Computed values

We ran r2SCAN+rVV10 shifted to the HSE06 gap on KNbPSe5 [C2/m] and found that its refractive index extrapolated to infinite wavelength is 2.64, its high-frequency dielectric constant is 6.95, its optical constant n at 589 nm is 3.03, its long-wavelength refractive-index anisotropy is 0.148, its optical anisotropy Δn (589 nm) is 0.414 and its direct-transition absorption onset at α = 1 × 10⁴ cm⁻¹ is 1.49 eV.
When cubic perovskite CsCaBr3 [Pm-3m] is calculated with r2SCAN+rVV10 shifted to the HSE06 gap, the refractive index extrapolated to infinite wavelength is 1.74, the high-frequency dielectric constant is 3.02, the optical constant n at 589 nm is 1.77, the V-number is 35, the direct-transition absorption onset at α = 1 × 10⁴ cm⁻¹ is 5.99 eV and the calculated excess of the optical onset over the energy gap is 0.27 eV.
When sodium lanthanum double sulfate [P1̄, #2] is calculated with r2SCAN shifted to the HSE06 gap, the refractive index extrapolated to infinite wavelength is 1.64, the high-frequency dielectric constant is 2.68, the optical constant n at 589 nm is 1.65, the long-wavelength refractive-index anisotropy is 0.039, the optical anisotropy Δn (589 nm) is 0.041 and the V-number is 84.
When Dy₃CuGeS₇ [P6₃, #173] is calculated with r2SCAN shifted to the HSE06 gap, the refractive index extrapolated to infinite wavelength is 2.60, the high-frequency dielectric constant is 6.76, the optical constant n at 589 nm is 2.76, the long-wavelength refractive-index anisotropy is 0.050, the optical anisotropy Δn (589 nm) is 0.070 and the V-number is 13.